Simulation summary

Formula & Symmetry & System & Theory & Remark & Result \\
\hline
the reaction AlH(CH3)2Cl* → Al(CH3)2Cl* + H* on Al/Ir-terminated IrAl(110) & - & - & harmonic transition-state theory on r²SCAN+rVV10//rev-vdW-DF2 & the same calculation in rev-vdW-DF2 missed its lab check on barriers; a bond is so stretched that an adsorbate may be little more than its pieces & 200 °C forward rate constant, log10(k/s⁻¹) 12.2; 300 °C forward rate constant, log10(k/s⁻¹) 12.4; 400 °C forward rate constant, log10(k/s⁻¹) 12.6 \\
bare W(110) surface & - & reaction Mo(MeCp)(CO)2(NO) → O* + C8H7MoNO2* (Mo(MeCp)(CO)2(NO) = dicarbonyl(methylcyclopentadienyl)(nitrosyl)molybdenum) at a full inhibitor layer of bis(dimethylamino)dimethylsilane (bound by SiMe2(NMe2)2 → SiC4H12N* + C2H6N*; 1.3 per nm²), slab cell with a surface area of 1.48 nm² & rev-vdW-DF2//r²SCAN+rVV10 & not checked against measurements; a spectator ligand has slipped on or left its metal; the inhibitors move aside, over an unknown barrier & reaction energy from the separated reactants to the adsorbed products -3.21 eV \\
amorphous Hf$_{2}$Si$_{2}$O$_{5}$N$_{2}$ network & - & reaction Si-O + HF → Si-F + H-O of one molecule with one Si-O bond, at one 1.59 Å bond picked as typical, with the attacked Si bonded to 2 O and 2 N, and the leaving O to 1 Si and 1 Hf at an angle of 171° to the bond & PBE0-D3(BJ) on r²SCAN+rVV10 geometries & the same calculation in r2SCAN+rVV10 missed its lab check on reaction energies; a learned potential made the glass; other bonds change too; the search is unsure in glasses with a metal; the attacked bond doesn't fully break & energy of the product minus that of the free molecule plus the empty glass -0.34 eV \\
reaction Zn(C2H5)(hfac)* → Zn(hfac)* + C2H5* on Ru(0001) & - & hfac: hexafluoroacetylacetonate & optB88-vdW//rev-vdW-DF2 & the same calculation in rev-vdW-DF2 missed its lab check; no saddle, as the path falls straight to the products & barrier along the proposed path, relative to the adsorbed reactant 0.33 eV; E$_{max}$(proposed path) − E(gas-phase reactant) -2.66 eV \\
H loss from Ta(NH)Cl$_{4}$* to give TaNCl$_{4}$* and H* on the N-terminated (10$\bar{1}$1) facet of epsilon-TaN & - & - & harmonic transition-state theory on optB88-vdW//rev-vdW-DF2 & the same calculation in rev-vdW-DF2 missed its lab check on barriers; the barrier may be far too high, as the path may not begin at the reactant's lowest pose & log10(k$_{rev}$/s⁻¹) at 300 °C, per site at unit coverages -3.7 \\
gas-phase oxidative addition Ru(cod)(CO)2 + NH3 → RuH(NH2)(cod)(CO)2 & - & cod: 1,5-cyclooctadiene & ωB97M-V//ωB97X-D3(BJ) & this method missed its lab check on activation energies & activation enthalpy ΔH‡ at 298 K for the singlet pathway from isolated reactants 72.1 kJ/mol \\
SiH(CH$_{3}$)$_{2}$ on Co(0001) & - & - & rev-vdW-DF2 & - & shortest adsorbate-to-substrate Si–Co bond distance 2.30 angstrom; shortest adsorbate-to-substrate H–Co bond distance 1.58 angstrom; longest C-Si bond length in the adsorbate 1.90 angstrom; internal Si-H bond length of the adsorbate 1.75 angstrom \\
gas-phase reaction [CuEt]2 → 2 CuEt & - & - & r²SCAN-D4//PBE0-D3(BJ) & not checked against measurements; the dimer is a loose pair & enthalpy of dissociation at 298 K 133.1 kJ/mol \\
isolated neutral Co–Ba atom pair & - & lowest potential curve found, separated-atom asymptote set to zero & scalar-relativistic LDA & not checked against measurements & pair potential V(r) at r = 0.7 Å 678.3 eV; pair potential V(r) at r = 0.8 Å 401.3 eV; pair potential V(r) at r = 0.9 Å 235.9 eV; pair potential V(r) at r = 1 Å 139.2 eV; pair potential V(r) at r = 1.1 Å 82.63 eV; pair potential V(r) at r = 1.2 Å 48.93 eV \\
NH$_{3}$ on an AlN(10$\bar{1}$0) slab terminated by one OH per top Al atom and one H per top N atom & - & intact molecule, surface coverage 1.08 nm^-2 & rev-vdW-DF2//r²SCAN+rVV10 & not checked against measurements; the surface is metastable, as it has a lower form & E$_{slab}$+ads − E$_{slab}$ − E$_{ads}$,free -0.46 eV \\
short-circuited Hf(0001)/wurtzite Al$_{0.67}$Sc$_{0.33}$N(0001)/Hf(0001) capacitor & - & 8 cation planes across the film, ordered cation sublattice with zigzag chains of the minority species, film's in-plane lattice imposed on hcp Hf, no domain walls & r²SCAN+rVV10 & not checked against measurements; an interface reacted; a band edge is near the Fermi level in r2SCAN+rVV10, so carriers may spill into the film & out-of-plane electric field E$_{film}$ (negative if opposed to the polarization P) 4.2 MV/cm \\
dissociative electron attachment to gas-phase Rh(OH)$_{2}$ producing Rh(OH)⁻ and OH & - & - & ωB97M-V//ωB97X-D3(BJ) & not checked against measurements; a ground state's spin is unsure; spin-contaminated & thermochemical threshold E$_{th}$(0 K) 2.29 eV \\
hexagonal La$_{2}$O$_{3}$ & P$\bar{3}$m1 & substitutional Al impurity at the La site (Al$_{La}$), charge +1, spin 1/2, about Cs symmetry, nucleus: O with 5 La at 2.67 to 2.80 Å and 4 O at 2.96 to 3.01 Å, with the most spin & HSE & - & isotropic hyperfine interaction with the oxygen-17 nucleus -41.5 MHz; anisotropic ¹⁷O hyperfine coupling constant b (A∥ = a + 2b) -126 MHz; ¹⁷O quadrupolar coupling constant C$_{Q}$ -15.7 MHz; asymmetry parameter of the electric-field-gradient (EFG) tensor 0.00; Voronoi atomic spin population ρ 0.882 electrons; s contribution to the site's PAW-sphere spin magnetisation 0.012 electrons \\
a-SiO_x with x = 1.5 (simulation cell: Si$_{44}$O$_{66}$) & - & reaction Si-Si + HF → Si-F + H-Si of one molecule with one Si-Si bond, minimum from a search over such bonds & PBE0-D3(BJ) on r²SCAN+rVV10 geometries & the same calculation in r2SCAN+rVV10 missed its lab check on reaction energies; the glass is a bond-switching model & energy of the product minus that of the free molecule plus the empty glass -1.70 eV \\
amorphous InGaZnO4 (cooled at 270 K/ps) & - & O atom (bonded to 1 In, 1 Ga and 1 Zn; 2.11 Å from the defect) at interstitial H (charge -1; as a hydroxyl; nearest metals Zn at 2.4 Å, Zn at 2.5 Å, Ga at 2.5 Å, Zn at 2.9 Å and Zn at 3.1 Å) & HSE06 on r²SCAN geometries & such values missed their lab check; a learned potential made the glass; metals trap two of the electrons, and in HSE06 such forms are almost never as stable as charge +1 & ¹⁷O QCC (C_Q) -3.82 MHz \\
zinc blende AlN co-doped with 16.7% Mg and 8.33% Ta on the cation sites & - & unstressed, disorder represented by a single Al$_{36}$Mg$_{8}$Ta$_{4}$N$_{48}$ quasirandom cell & GGA-PBEsol & not checked against measurements & lattice parameter a 4.469 angstrom \\
monoclinic ZrHfO$_{4}$ & Pc & substitutional Cu impurity at the Hf site (Cu$_{Hf}$), net spin moment: 2 μB for charge -1, 1 μB for charge -2 & r²SCAN & this method missed its lab check & E(-/2-) - E$_{VBM}$ 1.25 eV; E$_{CBM}$ - E(-/2-) 3.22 eV \\
B2 GaRu & - & r²SCAN geometry & PBEsol + Boltzmann transport with a constant mean free path & the same calculation in r2SCAN missed its lab check & apparent carrier concentration from the magnitude of the mean Hall coefficient at 295 K 4.69 ×10²² cm⁻³; Hall mobility per nm of mean free path at 295 K 2.33 cm² V⁻¹ s⁻¹ \\
orthorhombic TiSi & Pnma & interstitial H diffusion, tunneling neglected, along the fastest direction [010], p(H$_{2}$) = 1 bar, assuming a dilute solution and no compound formation & RPBE + harmonic transition-state theory on rescaled r²SCAN geometries and vibrations & not checked against measurements & common logarithm of the permeability coefficient in atoms per metre per second at 100 °C 5.5; common logarithm of the permeability coefficient in atoms per metre per second at 400 °C 11.6; common logarithm of the permeability coefficient in atoms per metre per second at 800 °C 14.4 \\
first intermediate in the aqueous cleavage of the Si-N bond of Si(NH2)3-NHSiF3 (a cluster model of silicon nitride) by acid hydrolysis with H3O⁺ & - & 3 further explicit waters, etchant at 1 mol/L, associative path; at this point: adduct & ωB97M-V/SMD//B3LYP-D4 & - & WBI(Si–N_leaving) 0.68; IAO atomic charge at the Si centre 1.73 e; net atomic charge of the leaving N from IAO population analysis -1.21 e; Wiberg bond index (WBI) for the new Si-O bond 0.41 \\
hexagonal Os & P6$_{3}$/mmc & suspended 0.48 nm diameter [10$\bar{1}$0]-oriented nanowire, 6 atoms per unit cell & PBEsol on rescaled r²SCAN geometries & - & density of states at the Fermi level 1.93 states/(eV atom) \\
Ia-3 phase of In$_{2}$O$_{3}$ in which tin substitutes for 6.25% of the indium atoms (1.9×10²¹ dopants per cm³) & - & neutral dopants periodically arranged on sites of symmetry -3 with 6-fold oxygen coordination, undoped lattice constants from r2SCAN, SOC omitted & r²SCAN & not checked against measurements; another form is close in energy, and other methods may prefer it & rigid-band Fermi level above the CBM of the pristine host at the same electron density 1.691 eV; density of states at the Fermi energy for a rigid-band model of the pristine host with equal electron density 2.4e+21 per eV per cm³ \\
SiO adsorbed on the Al/Sc termination of Al$_{3}$Sc(111) & - & - & RPBE//rev-vdW-DF2 & the same calculation in rev-vdW-DF2 missed its lab check & chemisorption or physisorption energy (negative if bound) -2.00 eV; E$_{f}$ [H$_{2}$O(g)/SiH$_{4}$(g)/H$_{2}$(g) reference] -0.64 eV \\
gas-phase dissociative electron attachment e⁻ + AlMe(hfac) → Al(hfac)⁻ + CH3 & - & hfac: hexafluoroacetylacetonato & ωB97M-V//ωB97X-D3(BJ) & not checked against measurements & thermochemical threshold E$_{th}$(0 K) 0.78 eV \\
F⁻-induced Ti–O bond scission in the TiO$_{2}$ model cluster Ti(OH)$_{2}$F-OTi(OH)$_{3}$ in water & - & 3 extra explicit H2O, [etchant] = 1 M, incoming ligand coordinates to the metal first & r²SCAN-D4/SMD//B3LYP-D4 & this method missed its lab check; the metal has fewer neighbors than in many solids, so may react far more easily than its film; the metal may hold too few waters; ωB97M-V's barriers on metals are below measured ones; forms with a further bridge, which can be much lower, were left out & ΔG‡ at 25 °C (maximum rise in G from the reactants or any prior minimum) 42.1 kJ/mol; log10 of the per-bond transition state theory rate in s⁻¹ at 25 °C in 1 M etchant 5.4 \\
alpha-Al$_{2}$O$_{3}$ & - & interstitial Cu atom (Cu$_{i}$), charge +3, spin 1, about S6 symmetry, nucleus: Al with 6 O at 1.80 to 2.11 Å, 2.85 Å from the atom with the most spin, mean of 6 alike & DD-PBE0 on HSE06 geometries & - & ²⁷Al nuclear quadrupole coupling constant (NQCC) -3.05 MHz; Voronoi atomic spin population ρ -0.002 electrons \\
orthorhombic Pt$_{2}$LuSi & Pnma & axis convention c < b < a & r²SCAN & - & lattice parameter a 7.171 angstrom; unit-cell parameter b 6.930 angstrom; cell length c 5.420 angstrom \\
beta-Si3N4 & P63/m & Pd on Si's site, net spin 1 μB at charge +1 and 2 μB at charge 0 & DD-r²SCAN & the spin is unsure & mass-weighted atomic displacement between the relaxed +1 and 0 charge states 1.58 amu^½ Å; max. atomic displacement, +1/0 0.16 angstrom \\
amorphous SiO$_{2}$ surface model (OH coverage = 4.1 nm⁻²) & - & band of the bend of OH bonded to Si (mixed with the Si-O stretch of OH bonded to Si; motion of the slab's own bonds; the lower in wavenumber of 2 such; one mode per cell) at the reacting site before the step O-H* + SiHCl3 → O-SiHCl2* + HCl, A$_{cell}$ = 1.5 nm² & r²SCAN+rVV10 & such values missed their lab check in r2SCAN+rVV10; one small patch, and a learned potential made the glass; less sure, as it couples to atoms that were held & ω$_{harm}$ 830 cm-1 \\
e + AsHF → H + AsF+ + 2e (dissociative ionization, gas phase) & - & - & ωB97M-V//ωB97X-D3(BJ) & not checked against measurements & thermochemical threshold E$_{th}$(0 K) 12.02 eV \\
Au & - & Si at a substitutional site (Si$_{Au}$) & r²SCAN & the same calculation in PBEsol missed its lab check & isotropic elastic dipole (positive for lattice expansion) -2.1 eV \\
cubic CoSi$_{2}$ & Fm$\bar{3}$m & substrate-free layer, 1.84 nm thick, parallel to the (111) plane, 18-atomic-layer slab, both surfaces Si-terminated, unrelaxed spacing of 0.77 Å to the subsurface Co layer, T = 300 K, transport along [1$\bar{2}$1] & RPBE on rescaled r²SCAN geometries & not checked against measurements & ballistic conductance per unit width at E − E$_{F}$ = -0.2 eV 19.1 G₀/nm; ballistic conductance per unit width at E − E$_{F}$ = -0.1 eV 19.4 G₀/nm; ballistic conductance per unit width at E − E$_{F}$ = +0.1 eV 17.7 G₀/nm; ballistic conductance per unit width at E − E$_{F}$ = +0.2 eV 14.8 G₀/nm \\